According to LAK + Landauer transport, Si at the Σ5 [001] symmetric tilt grain boundary with (210) boundary plane in fcc Al (taking the place of aluminum atoms, 5.61 solute atoms per square nanometre) (remark: the same calculation in r2SCAN missed its lab check on pure metals' clean boundaries; the solute changed the boundary's structure; may not be converged) has an added area-specific resistance vs. the undoped boundary of -0.007 fΩ m², a resistance-area product of 0.443 fΩ m², a 1 − T̄ (T̄ = mean electron transmission probability) of 38.0 % and a Landauer conductance divided by cross-sectional area of 0.8581 ×10¹⁵ S/m². At the DD-PBE0 on HSE06 geometries level, a W–Y defect pair (WHf–YZr) in HfZrO4 (Pc) (polar orthorhombic phase, Hf and Zr in alternate (001) planes, charge -1, spin 1, about C1 symmetry, nucleus: W with 7 O at 1.96 to 2.28 Å, part of the defect and with the most spin) (remark: transition-metal guests' couplings missed their lab check; much of the isotropic part may be the PAW potential's error; the PAW potential made test molecules' isotropic parts too large; the orbital term is left out, and may be large; the isotropic part lacks core polarization) shows an isotropic hyperfine parameter a for ¹⁸³W of -192 MHz. At the r²SCAN+rVV10 level, the reaction Nb-O + H2 → Nb-H + H-O of one molecule with one Nb-O bond in Nb2O5 in non-crystalline form (one bond selected for low E_TS, r = 3.99 Å, CN(attacked Nb) = 6 O, CN(leaving O) = 2 Nb, θ(Nb–O–Nb) = 55° and 167° relative to the bond) (remark: a learned potential made the glass; other bonds change too; counted from a lower form of the glass) shows a zero-point correction ΔE_ZPE for the intact molecule adjacent to the bond before reaction (vs. isolated molecule and pristine glass) of 0.16 eV. At the r²SCAN+rVV10 level, isolated Mo_ad on Pt(111) with a 1/4 ML S adlayer (remark: not checked against measurements; a lower route may have been missed; the adatom is metastable, as it's lower once it enters or rearranges the surface; it has partly or wholly broken a bond of the surface; the program warned about an electronic state; the added element's arrangement is assumed) shows an adatom migration barrier for hopping in the most favourable direction of 0.584 eV.